When the (100) surface of ZrNiSi2 [Pmn21] (5.8 Å film) is calculated with optB86b-vdW (remark: doubtful: it includes the strain energy of another functional's geometry), the surface energy σ is 1.67 J m⁻². We ran DFT-PBE on a (11-20) slab of hexagonal ZnTe [P63mc] (8.6 Å slab) (remark: doubtful: it includes the strain energy of another functional's geometry) and found that its surface energy σ is 0.19 J m⁻². Experiment gives ZnTe (F-43m) a surface energy of 0.56 J/m² ((110) face, fracture energy, fracture experiments). When a (100) slab of BaZn2P2 [I4/mmm] (7.9 Å slab) is calculated with r²SCAN+SOC (remark: doubtful: it includes the strain energy of another functional's geometry), the surface energy σ is 0.85 J m⁻². When the (11-20) surface of Ge2SiC [P3m1] (5.4 Å film) is calculated with DFT-PBE, the surface energy σ is 0.83 J m⁻². We ran DFT-PBEsol on the (11-20) surface of ZrNbCN [R3m] (4.8 Å film) and found that its surface energy σ is 3.11 J m⁻². We ran DFT-PBE on the (110) surface of K3GaP2 [C2/c] (21.8 Å film) and found that its surface energy σ is 0.20 J m⁻². When a (100) slab of RuNiGe2 [P21] (9.5 Å slab) is calculated with r²SCAN+rVV10, the surface energy σ is 1.84 J m⁻². We ran PET-OMAD-S (machine-learned potential) on a (11-20) slab of ordered W0.5Mo0.5N [P3m1] (4.4 Å slab) and found that its surface energy σ is 1.64 J m⁻².